Computed values

compound  space group  case  theory  remark  result
stannite Cu2HgSnSe4  I-42m, No. 121  silicon at the copper position, 1 out of 8  PBEsol  -  calculated gap between filled and empty levels 0.000 eV
triclinic As1 Nb1 P1 Ta1  P1, No. 1  germanium at the phosphorus position (next to 2 Nb and 4 Ta), 1 out of 12  HSE06  -  calculated gap between filled and empty levels 0.000 eV
trigonal Ge8 Si1 Sn3  P3m1, No. 156  arsenic at the germanium position (site 4 of 8), 1 out of 24  r2SCAN  -  calculated gap between filled and empty levels 0.000 eV
trigonal Si1 Sn1  P-3m1, No. 164  phosphorus at the silicon position (next to 4 Sn), 6.25% P-doped  HSE06  -  calculated gap between filled and empty levels 0.000 eV
La2NiPtO6  C2/m  Cu substituting for Ni, 1 in 4  HSE06  not the ground state  calculated gap between filled and empty levels 2.117 eV; net spin moment of the cell 7 μB; largest spin moment on one atom 1.724 μB
monoclinic Pb5 S1 Te4  C2/m, No. 12  bismuth at the lead position (next to 6 Te), 1 out of 15  HSE06  -  calculated gap between filled and empty levels 0.000 eV
rock-salt cadmium sulfide  Fm-3m, No. 225  vanadium at the cadmium position, 3.7% V-doped  PBEsol  doubtful: the moment doesn't fit the electron count, so bands are partly filled on this k-mesh  calculated gap between filled and empty levels 0.000 eV
Sb3Te2S  P-3m1  Si substituting for Sb (site 2 of 3), 1 in 18  r2SCAN+D3(BJ)  -  calculated gap between filled and empty levels 0.000 eV
monoclinic Ga1 In6 P6 Sb1  Cm, No. 8  neutral gallium antisite on the indium site (site 2 of 6), 42-atom simulation cell  r2SCAN  -  calculated gap between filled and empty levels 0.000 eV
monoclinic As3 In8 P1 Sb4  Cm, No. 8  -  PBEsol  -  calculated gap between filled and empty levels 0.000 eV
rhombohedral IGZO  R3m, No. 160  erbium at the indium position, 1 out of 4  LDA+U+SOC  -  calculated gap between filled and empty levels 1.815 eV
trigonal Al1 In5 P5 Sb1  P3m1, No. 156  -  PBEsol  -  calculated gap between filled and empty levels 0.000 eV
rhombohedral Cd1 Pb2 Sn1 Te4  R3m, No. 160  neutral lead antisite on the tellurium site (next to 3 Pb and 3 Sn), 32-atom simulation cell  HSE06  -  calculated gap between filled and empty levels 0.184 eV
orthorhombic Ba2 Bi2 Cd1  Cmc2_1, No. 36  neutral missing barium atom (7-fold site), 30-atom simulation cell  PBEsol  -  calculated gap between filled and empty levels 0.000 eV
delafossite copper aluminum oxide  R-3m, No. 166  cobalt at the copper position, 1 out of 16  PBEsol  -  calculated gap between filled and empty levels 0.301 eV
M-yttrium tantalate  -  ruthenium at the tantalum position, 1 out of 4  LDA  -  calculated gap between filled and empty levels 0.061 eV
vysotskite (PdS)  P42/m  O substituting for S, 1 in 16  PBEsol  -  calculated gap between filled and empty levels 0.000 eV
monoclinic Bi1 Mg2 Na3 O6  C2/m, No. 12  rubidium at the sodium position (site 1 of 2), 1 out of 12  DSH+SOC  -  calculated gap between filled and empty levels 5.016 eV
orthorhombic Al3 N1 P2  Imm2, No. 44  germanium at the nitrogen position, 1 out of 9  HSE03  -  calculated gap between filled and empty levels 0.000 eV; net spin moment of the cell 0.999 μB; largest spin moment on one atom 0.273 μB
spinel silicon nitride  -  palladium at the silicon position (6-fold site), 16.7% Pd-doped  GFN1-xTB (tight binding)  -  calculated gap between filled and empty levels 1.146 eV
GdTlSe2  R-3m  Hg substituting for Tl, 1 in 7  PBEsol+SOC  -  calculated gap between filled and empty levels 0.000 eV
chalcopyrite copper indium telluride  -  -  PBEsol+SOC  -  calculated gap between filled and empty levels 0.000 eV
Ag5SbS4  Cmc21  Mg substituting for Sb, 1 in 4  HSE06  doubtful: a missing or small moment may come from starting with too little spin, or none  calculated gap between filled and empty levels 0.000 eV
SrTi2Nb2O6  Cmmm  Cl substituting for O (3-fold site), 1 in 18  HSE06  -  calculated gap between filled and empty levels 0.000 eV
monoclinic Ag1 Cd2 Ga1 S2 Se2  Cm, No. 8  -  SOGGA  -  calculated gap between filled and empty levels 0.026 eV
monoclinic As2 In4 N1 P1  Pm, No. 6  -  HSE06  -  calculated gap between filled and empty levels 0.062 eV
hexagonal As1 Au1 Sr1  P6_3/mmc, No. 194  neutral missing arsenic atom, 24-atom simulation cell  HSE06  doubtful: the moment doesn't fit the electron count, so bands are partly filled on this k-mesh  calculated gap between filled and empty levels 0.000 eV; net spin moment of the cell 0.752 μB; largest spin moment on one atom 0.033 μB
rhombohedral Ge1 N8 Si2 Sn3  R3m, No. 160  neutral missing nitrogen atom (next to 1 Ge), 28-atom simulation cell  PBEsol+D3(BJ)  -  calculated gap between filled and empty levels 0.000 eV
triclinic bismuth sulfide  P-1, No. 2  neutral missing sulfur atom (6-fold site), 30-atom simulation cell  r2SCAN+D3(BJ)  -  calculated gap between filled and empty levels 0.104 eV
trigonal Cd2 S1 Se3 Zn2  P3m1, No. 156  arsenic at the selenium position (next to 4 Zn), 1 out of 12  DD-r2SCANH  -  calculated gap between filled and empty levels 0.000 eV
In4N3P  Pm  -  LDA  -  calculated gap between filled and empty levels 0.000 eV
hexagonal-diamond germanium  -  nitrogen at a substitutional site, 1 out of 48  HSE06  -  calculated gap between filled and empty levels 0.000 eV